Simulation summary

LDA predicts that a (0001) slab of LiZn₃ (space group P6₃/mmc, no. 194) (6.6-Å-thick slab) (remark: doubtful: it includes the strain energy of another functional's geometry) has a surface energy γ of 1.14 J/m².

EAM (force field) gives a (010) slab of B33 ZrNi (space group Cmcm, no. 63) (4.9-Å-thick slab) a surface energy γ of 2.04 J/m².

MACE-MPA-0 (machine-learned potential) predicts that a (110) slab of NbP (space group I4₁md, no. 109) (8.2-Å-thick slab) has a surface energy γ of 1.85 J/m².

PET-OMat-S (machine-learned potential) predicts that a (001) slab of CoNiAs₂ (space group Pnnm, no. 58) (7.2-Å-thick slab) has a surface energy γ of 1.03 J/m².

r2SCAN+D4 predicts that a (101̄0) slab of wurtzite AlAs (10.4-Å-thick slab) (remark: doubtful: it includes the strain energy of another functional's geometry) has a surface energy γ of 0.86 J/m².

PET-OMat-S+D3(BJ) (machine-learned potential) predicts that the (100) surface of Cd2ZnS3 (space group C2) (18.0 Å film) has a surface energy γ of 0.59 J/m².

PBEsol predicts that a (110) slab of hafnon (HfSiO₄) (4.6-Å-thick slab) has a surface energy γ of 1.38 J/m².

LAK gives the (010) surface of Al2InGa3Sb6 (space group Cm) (19.7 Å film) (remark: doubtful: it includes the strain energy of another functional's geometry) a surface energy γ of 0.60 J/m².

PBEsol gives a (112̄0) slab of ordered In₀.₈Al₀.₂Sb (space group R3m, no. 160) (6.8-Å-thick slab) a surface energy γ of 0.49 J/m².

Stillinger-Weber (force field) gives the (11-20) surface of Hg2ZnS2Se (space group P3m1) (8.3 Å film) a surface energy γ of 0.69 J/m².

PET-MAD-S 1.6 (machine-learned potential) predicts that a (010) slab of ordered PtGe₀.₅Si₀.₅ (space group Pmc2₁, no. 26) (18.1-Å-thick slab) has a surface energy γ of 1.78 J/m².

PBEsol predicts that a (100) slab of Li₂ScInO₄ (space group I4̄m2, no. 119) (4.2-Å-thick slab) has a surface energy γ of 0.84 J/m².

r2SCAN gives a (112̄0) slab of V₂MnCoSb₂ (space group R3m, no. 160) (8.3-Å-thick slab) (remark: doubtful: it includes the strain energy of another functional's geometry) a surface energy γ of 1.94 J/m².

LDA gives a (112̄0) slab of ferroelectric LiNbO₃ (space group R3c, no. 161) (10.4-Å-thick slab) (remark: doubtful: it includes the strain energy of another functional's geometry) a surface energy γ of 1.36 J/m².

r2SCAN predicts that a (100) slab of HfTiCSi (space group Pmn2₁, no. 31) (4.6-Å-thick slab) (remark: doubtful: it includes the strain energy of another functional's geometry) has a surface energy γ of 2.15 J/m².

BLYP gives a (001) slab of S phase (MgCuAl₂) (14.1-Å-thick slab) (remark: doubtful: it includes the strain energy of another functional's geometry) a surface energy γ of 0.95 J/m².

PBE+rVV10L gives the (001) surface of rock-salt TlBr (space group Fm-3m) (16.9 Å film) (remark: doubtful: it includes the strain energy of another functional's geometry) a surface energy γ of 0.15 J/m².

vdW-DF-C09 predicts that a (110) slab of rock-salt YN (15.6-Å-thick slab) (remark: doubtful: it includes the strain energy of another functional's geometry) has a surface energy γ of 2.65 J/m².

LDA (VWN) predicts that a (111) slab of TiAg₃ (space group Pm3̄m, no. 221) (4.7-Å-thick slab) (remark: doubtful: it includes the strain energy of another functional's geometry) has a surface energy γ of 1.22 J/m².

RPBE predicts that a (010) slab of BaNCSCl (space group P2₁/m, no. 11) (4.6-Å-thick slab) (remark: doubtful: it includes the strain energy of another functional's geometry) has a surface energy γ of 0.09 J/m².

r2SCAN predicts that a (110) slab of Hf₂ZrCN₂ (space group I4mm, no. 107) (6.8-Å-thick slab) has a surface energy γ of 1.70 J/m².

bond-order (force field) gives a (112̄0) slab of wurtzite GaAs (8.0-Å-thick slab) a surface energy γ of 1.08 J/m². In experiments on GaAs (F-43m), the surface energy is 0.76 J/m² (single crystal, (110) face, double cantilever beam).

r2SCAN predicts that a (112̄0) slab of In₂GaP₂Sb (space group P3m1, no. 156) (8.5-Å-thick slab) (remark: doubtful: it includes the strain energy of another functional's geometry) has a surface energy γ of 0.44 J/m².

PET-OMAD-S (machine-learned potential) gives a (100) slab of Li₃In (space group I4/mmm, no. 139) (4.2-Å-thick slab) a surface energy γ of 0.62 J/m².

PBE predicts that a (010) slab of HfTiN (space group Pmn2₁, no. 31) (10.3-Å-thick slab) (remark: doubtful: it includes the strain energy of another functional's geometry) has a surface energy γ of 2.64 J/m².

PBEsol gives the (010) surface of IrPdGe2 (space group Pmc21) (6.2 Å film) a surface energy γ of 1.72 J/m².

LDA gives the (11-20) surface of NiAl2 (space group P-3m1) (11.1 Å film) a surface energy γ of 1.69 J/m².

PBEsol predicts that a (110) slab of CuSe (space group F4̄3m, no. 216) (9.6-Å-thick slab) has a surface energy γ of 0.46 J/m².

PBE predicts that a (010) slab of BaSeS (space group Cc, no. 9) (7.4-Å-thick slab) has a surface energy γ of 0.54 J/m².

MACE-MPA-0 (machine-learned potential) predicts that a (110) slab of YScN₂ (space group P4/mmm, no. 123) (9.5-Å-thick slab) has a surface energy γ of 1.00 J/m².

LDA gives a (101̄0) slab of Sc₂VN₃ (space group P3̄m1, no. 164) (10.5-Å-thick slab) a surface energy γ of 2.86 J/m².

r2SCAN gives a (110) slab of beta-HgS (12.5-Å-thick slab) a surface energy γ of 0.22 J/m².